Computed values

Within r2SCAN, Zr4C2P (Cmcm) is found to have an ε2 at 0.5 eV excluding the intraband (Drude) term of 35, an ε2 at 0.75 eV excluding the intraband (Drude) term of 41, an ε2 at 1 eV excluding the intraband (Drude) term of 37, an ε2 at 1.25 eV excluding the intraband (Drude) term of 27, an ε2 at 1.5 eV excluding the intraband (Drude) term of 21 and an ε2 at 2 eV excluding the intraband (Drude) term of 13.

RuIr (Pmmn) was studied in r2SCAN, where its ε2 at 3 eV excluding the intraband (Drude) term equals 29 and its ε2 at 5 eV excluding the intraband (Drude) term equals 8.8.

Rh3Ir2Cu (P4/mmm) was studied in r2SCAN, where its ε2 at 0.5 eV excluding the intraband (Drude) term equals 184, its ε2 at 0.75 eV excluding the intraband (Drude) term equals 112, its ε2 at 1 eV excluding the intraband (Drude) term equals 78, its ε2 at 1.25 eV excluding the intraband (Drude) term equals 60, its ε2 at 1.5 eV excluding the intraband (Drude) term equals 50 and its ε2 at 2 eV excluding the intraband (Drude) term equals 34.

Ni3Ge2 (#63) was studied in r2SCAN, where its ε2 at 0.5 eV excluding the intraband (Drude) term equals 24, its ε2 at 0.75 eV excluding the intraband (Drude) term equals 26, its ε2 at 1 eV excluding the intraband (Drude) term equals 24, its ε2 at 1.25 eV excluding the intraband (Drude) term equals 21, its ε2 at 1.5 eV excluding the intraband (Drude) term equals 22 and its ε2 at 2 eV excluding the intraband (Drude) term equals 19.

Within r2SCAN, TaVMo (#129) is found to have an ε2 at 3 eV excluding the intraband (Drude) term of 20 and an ε2 at 5 eV excluding the intraband (Drude) term of 15.

Sc2TiPt3 (Immm) was studied in r2SCAN, where its ε2 at 0.5 eV excluding the intraband (Drude) term equals 42, its ε2 at 0.75 eV excluding the intraband (Drude) term equals 38, its ε2 at 1 eV excluding the intraband (Drude) term equals 31, its ε2 at 1.25 eV excluding the intraband (Drude) term equals 31, its ε2 at 1.5 eV excluding the intraband (Drude) term equals 23 and its ε2 at 2 eV excluding the intraband (Drude) term equals 19.

Within r2SCAN, Zn4GaSn (F-43m) is found to have an ε2 at 3 eV excluding the intraband (Drude) term of 5.4 and an ε2 at 5 eV excluding the intraband (Drude) term of 1.1.

Y2FeRh4B4 (#69) was studied in r2SCAN, where its ε2 at 0.5 eV excluding the intraband (Drude) term equals 24, its ε2 at 0.75 eV excluding the intraband (Drude) term equals 19, its ε2 at 1 eV excluding the intraband (Drude) term equals 36, its ε2 at 1.25 eV excluding the intraband (Drude) term equals 35, its ε2 at 1.5 eV excluding the intraband (Drude) term equals 31 and its ε2 at 2 eV excluding the intraband (Drude) term equals 24.

LaPdIn2 (#63) was studied in r2SCAN, where its ε2 at 0.5 eV excluding the intraband (Drude) term equals 48, its ε2 at 0.75 eV excluding the intraband (Drude) term equals 41, its ε2 at 1 eV excluding the intraband (Drude) term equals 27, its ε2 at 1.25 eV excluding the intraband (Drude) term equals 26, its ε2 at 1.5 eV excluding the intraband (Drude) term equals 26 and its ε2 at 2 eV excluding the intraband (Drude) term equals 24.

Within r2SCAN, IrAl3 (#136) is found to have an ε2 at 3 eV excluding the intraband (Drude) term of 17 and an ε2 at 5 eV excluding the intraband (Drude) term of 11.

Pd5Au2In (I4/mmm) was studied in r2SCAN, where its ε2 at 3 eV excluding the intraband (Drude) term equals 10 and its ε2 at 5 eV excluding the intraband (Drude) term equals 5.0.

Within r2SCAN, Sc6PdCu5 (#65) is found to have an ε2 at 3 eV excluding the intraband (Drude) term of 7.3 and an ε2 at 5 eV excluding the intraband (Drude) term of 8.4.

Y2RuIrIn (#44) was studied in r2SCAN, where its ε2 at 0.5 eV excluding the intraband (Drude) term equals 59, its ε2 at 0.75 eV excluding the intraband (Drude) term equals 31, its ε2 at 1 eV excluding the intraband (Drude) term equals 22, its ε2 at 1.25 eV excluding the intraband (Drude) term equals 26, its ε2 at 1.5 eV excluding the intraband (Drude) term equals 29 and its ε2 at 2 eV excluding the intraband (Drude) term equals 15.

Y2ScCu2 (P4/mbm) was studied in r2SCAN, where its ε2 at 3 eV excluding the intraband (Drude) term equals 8.3 and its ε2 at 5 eV excluding the intraband (Drude) term equals 5.1.

Within r2SCAN, Sc3ZrS4 (P2/c) is found to have an ε2 at 3 eV excluding the intraband (Drude) term of 1.4 and an ε2 at 5 eV excluding the intraband (Drude) term of 4.6.

Within r2SCAN, SrRh4As12 (Im-3) is found to have an ε2 at 0.5 eV excluding the intraband (Drude) term of 34, an ε2 at 0.75 eV excluding the intraband (Drude) term of 21, an ε2 at 1 eV excluding the intraband (Drude) term of 9.8, an ε2 at 1.25 eV excluding the intraband (Drude) term of 6.1, an ε2 at 1.5 eV excluding the intraband (Drude) term of 5.6 and an ε2 at 2 eV excluding the intraband (Drude) term of 12.